Simulation summary

Within HSE, Al2 Mn1 Te4 in I-42m is found to have a net spin moment of 0.00 μ_B/atom.
Pt2 S6 V1 in C2/m was studied in HSE06+D3(BJ), where its net spin moment equals 0.11 μ_B/atom.
Ni5 Pt1 in P-6m2 (biaxial ε∥ = +0.75%, (0001) plane) was studied in GGA-PBEsol, where its net spin moment equals 0.62 μ_B/atom.
Cu3Au-type Ni3In (ε_[110] = -1%, uniaxial) was studied in r2SCAN-L, where its net spin moment equals 0.20 μ_B/atom.